First-principles data

Fe2Pt (No. 164), at 5 GPa by r2SCAN meta-GGA => density of states within about 0.2 eV of the Fermi level 0.963 states/eV per atom, spin polarisation near the Fermi level -71.28 %, largest spin moment on one atom 3.138 μB
CuAl8 (No. 139) by WC => density of states within about 0.2 eV of the Fermi level 0.325 states/eV per atom
Cd2SnZnO4 (Imm2) by GGA-PBEsol => density of states within about 0.2 eV of the Fermi level 0.015 states/eV per atom
Co7Ir (No. 187) by BEEF-vdW => density of states within about 0.2 eV of the Fermi level 0.974 states/eV per atom, spin polarisation near the Fermi level -45.65 %, largest spin moment on one atom 1.781 μB
NiSb2Se6 (No. 12) by r2SCAN meta-GGA => density of states within about 0.2 eV of the Fermi level 0.423 states/eV per atom
Cr6InSi (No. 200), +2% biaxial strain in the (001) plane, other dimensions held by r2SCAN meta-GGA => density of states within about 0.2 eV of the Fermi level 0.692 states/eV per atom, energy relative to the unstrained cell 12.65 meV/atom, mean in-plane stress, positive in tension 7.336 GPa
YPdAl5 (P4/mmm) by PBEsol+SOC => density of states within about 0.2 eV of the Fermi level 0.312 states/eV per atom
Ni2CoAgIn2 (No. 38), on the lattice of Ni2AuAgIn2 by GGA-PBEsol => density of states within about 0.2 eV of the Fermi level 0.927 states/eV per atom, spin polarisation near the Fermi level -46.67 %, largest spin moment on one atom 1.836 μB
ScPt6Cd (No. 123), on the lattice of ScPt6Zn by r2SCAN meta-GGA => density of states within about 0.2 eV of the Fermi level 0.770 states/eV per atom, shear modulus (Hill average) 97.09 GPa, Young's modulus (Hill average) 259.5 GPa, elastic constant C11 358.3 GPa, elastic constant C12 209.2 GPa, elastic constant C13 221.7 GPa
CsPtF6 (R-3m), -3% uniaxial strain along [1-100], other dimensions held by r2SCAN meta-GGA (remark: doubtful: a control may not isolate what it is meant to, or may not be quite as described) => density of states within about 0.2 eV of the Fermi level 1.613 states/eV per atom
CrSn (No. 198), on the lattice of CrGe by r2SCAN meta-GGA => density of states within about 0.2 eV of the Fermi level 0.661 states/eV per atom, spin polarisation near the Fermi level -2.49 %, largest spin moment on one atom 1.867 μB
CrB-type niobium monoboride, -1% uniaxial strain along [100] by GGA-PBEsol => density of states within about 0.2 eV of the Fermi level 0.238 states/eV per atom, mean Fermi velocity 6.049 10⁵ m/s, energy relative to the unstrained cell 1.524 meV/atom, uniaxial stress, positive in tension -4.417 GPa
MnIrCoAl (No. 129), +2.4% uniaxial strain along [001], other dimensions held by r2SCAN meta-GGA => density of states within about 0.2 eV of the Fermi level 0.591 states/eV per atom, spin polarisation near the Fermi level 7.68 %, largest spin moment on one atom 3.619 μB, orbital moment of the most magnetic element 0.035 μB, energy relative to the unstrained cell 5.433 meV/atom, uniaxial stress, positive in tension 5.651 GPa
TaNbMn2Cr2 (Imm2), on the lattice of TaNbV2Cr2 by r2SCAN meta-GGA (remark: doubtful) => density of states within about 0.2 eV of the Fermi level 0.967 states/eV per atom, spin polarisation near the Fermi level 27.46 %, largest spin moment on one atom 2.561 μB
MnCu4Hg5 (P4/mmm) by r2SCAN meta-GGA => density of states within about 0.2 eV of the Fermi level 0.284 states/eV per atom, spin polarisation near the Fermi level -10.92 %, largest spin moment on one atom 4.136 μB
Ni3AuSn2Sb (No. 8) by GGA-PBEsol => density of states within about 0.2 eV of the Fermi level 0.475 states/eV per atom
TaMoN (P4/nmm), at 3 GPa by GGA-PBEsol => density of states within about 0.2 eV of the Fermi level 0.263 states/eV per atom
Ti2ZnN (No. 194), +3.38% shear strain between [0001] and [11-20] by GGA-PBEsol => density of states within about 0.2 eV of the Fermi level 0.543 states/eV per atom, energy relative to the unstrained cell 4.029 meV/atom, shear stress 2.916 GPa
RhPt3 (No. 221), -1.2% biaxial strain in the (001) plane by r2SCAN meta-GGA => density of states within about 0.2 eV of the Fermi level 1.688 states/eV per atom, mean Fermi velocity 3.597 10⁵ m/s, energy relative to the unstrained cell 4.297 meV/atom, mean in-plane stress, positive in tension -4.008 GPa
Sc2Fe4SiGeC2 (No. 38) by AM05 (remark: doubtful: the average over energy may be far from the value at the Fermi level itself, and can even change the other way) => density of states within about 0.2 eV of the Fermi level 0.920 states/eV per atom
FePtNi3 (No. 63), on the lattice of FeCoNi3 by GGA-PBEsol => density of states within about 0.2 eV of the Fermi level 0.958 states/eV per atom, spin polarisation near the Fermi level -40.77 %, largest spin moment on one atom 2.702 μB
YLuFe2CGe2 (No. 8) by r2SCAN meta-GGA => density of states within about 0.2 eV of the Fermi level 0.494 states/eV per atom
Pd5Cu3 (P4/mmm) by GAM => density of states within about 0.2 eV of the Fermi level 1.030 states/eV per atom
CaYSe2 (P63/mmc) by r2SCAN meta-GGA => density of states within about 0.2 eV of the Fermi level 0.384 states/eV per atom, shear modulus (Hill average) 37.66 GPa, Young's modulus (Hill average) 94.57 GPa, energy relative to the R-3m structure 54.86 meV/atom, Poisson's ratio (Hill average) 0.256, longitudinal speed of sound in a polycrystal 4.914 km/s
WRu8 (No. 139) by r2SCAN meta-GGA => density of states within about 0.2 eV of the Fermi level 1.043 states/eV per atom, shear modulus (Hill average) 174.5 GPa, Young's modulus (Hill average) 445.3 GPa, elastic constant C11 604.4 GPa, elastic constant C12 132.7 GPa, elastic constant C13 255.6 GPa
Cu5PtNi2 (I4/mmm) by vdW-DF3-opt1 => density of states within about 0.2 eV of the Fermi level 0.764 states/eV per atom
InAlB2P4 (No. 156), -4.5% biaxial strain in the (0001) plane, other dimensions held by r2SCAN meta-GGA => density of states within about 0.2 eV of the Fermi level 0.189 states/eV per atom, energy relative to the unstrained cell 51.75 meV/atom, mean in-plane stress, positive in tension -11.54 GPa
Cu3CS4 (No. 121), +0.5% uniaxial strain along [001] by r2SCAN meta-GGA (remark: doubtful: the average over energy may be far from the value at the Fermi level itself, and can even change the other way) => density of states within about 0.2 eV of the Fermi level 0.628 states/eV per atom
Mg2TaSe3 (No. 164) by DFT-LDA => density of states within about 0.2 eV of the Fermi level 0.377 states/eV per atom
CoNi5 (No. 12), +1% biaxial strain in the (001) plane by optB88-vdW => density of states within about 0.2 eV of the Fermi level 1.311 states/eV per atom, spin polarisation near the Fermi level -75.85 %, largest spin moment on one atom 1.679 μB
Hf3Rh (Pm-3n) by GGA-PBEsol => density of states within about 0.2 eV of the Fermi level 1.162 states/eV per atom
La2SbO2 (No. 139) by GGA-PBEsol => density of states within about 0.2 eV of the Fermi level 0.170 states/eV per atom